Calculated properties

Tl2HgInO4 in P4/mmm by DFT (r2SCAN) -> optical transmission window width above the lowest-energy plasmon 0.63 eV, width of the photon-energy interval showing hyperbolic behaviour 0.00 eV, CIELAB chroma C*_ab 48, color coordinate L* 40, CIELAB red–green component 47, b* color value (+ yellow, − blue) -9
Pb1 S2(210) surface in Pa-3 by r2SCAN+rVV10 -> surface formation energy 0.37 J m⁻²
Ge1 Pd1 Se1 in P2₁3 by r2SCAN+rVV10 -> density 7.70 g/cm^3, energy above the convex hull of competing phases 28 meV atom⁻¹, crystal binding energy relative to isolated atoms 4.15 eV atom⁻¹
Y4BiMgSe4 in I4/m, (001) surface by r2SCAN+rVV10 -> surface formation energy 0.70 J m⁻²
As4 Bi4 O11 S1 in P-1 by DFT (r2SCAN) -> ion-clamped dielectric constant 6.03
Cs2Zn3Te4 in Ibam, temperature: 300 by Boltzmann equation in r2SCAN -> directionally averaged lattice thermal conductivity κ_L at 300 K from the r2SCAN phonon BTE 0.71 W/m·K, lattice thermal conductivity along the least conductive direction at 300 K (BTE, r2SCAN) 0.50 W/m·K, lattice thermal conductivity anisotropy ratio κ_max/κ_min at 300 K (BTE, r2SCAN) 1.71, average frequency-normalised phonon broadening at 300 K at the r2SCAN level 2.8 %, relative coherence contribution to the lattice thermal conductivity at 300 K (r2SCAN) 17 %
KNa2CaFe2(PO4)3 in C2/c by r2SCAN+U -> average volume per atom 12.6 Å³/atom
Ru1 Se2 Si2 in P2₁/c by DD-r2SCANH with spin-orbit coupling -> E_g^dir − E_g (DD-r2SCANH) 0.15 eV
orthorhombic BiNbO₄ by hybrid DFT (HSE06) -> net magnetic moment μ 0.00 μB per atom
As6 Ba3 Cd5 Mg1 in I-4m2, carriers: both by hybrid DFT (HSE06) -> minimum eigenvalue of the electron effective mass tensor at the HSE06 level 0.21 m0, largest principal electron effective mass (HSE06) 8.96 m0, assured m*_DOS,e (HSE06) 0.48 m0, electron Fermi-surface complexity factor calculated with the HSE06 hybrid functional 1.9, assured electron complexity factor (HSE06) 1.9, minimum vertical separation between the two lowest conduction bands near the CBM (HSE06) 0.07 eV
As4 Ca1 Cu1 Lu1 Zn3 in P3m1, temperature: 300 by DFT (r2SCAN) -> lattice thermal conductivity along the most conductive direction at 300 K (BTE, r2SCAN) 3.37 W/m·K, isotopically pure average lattice thermal conductivity at 300 K (r2SCAN, BTE) 2.72 W/m·K, τ_4ph⁻¹/τ_tot⁻¹ for heat-carrying modes (r2SCAN-BTE, T = 300 K) 13.1 %, Λ_50 at 300 K (phonon BTE, r2SCAN) 34.6 nm, κ_L along a at 300 K (BTE, r2SCAN) 3.37 W/m·K, component of the lattice thermal conductivity tensor along b at 300 K (DFT-r2SCAN, BTE) 3.37 W/m·K
SrMn2GaAs3 in R3m, double counting: fixed, bands: r2scan, kelvin: 600 by r2SCAN+DMFT at 600 K with a fixed double counting -> relative resistivity variation (assumed scattering rate 1/τ → 0.1/τ) 59 %